At the HSE06 level, β-BaZrF₆ (+1.5% equibiaxial strain in (001)) shows a calculated band gap of 8.75 eV.

At the optB86b-vdW level, A15 Cr₃Pt shows a calculated band gap of 0.00 eV.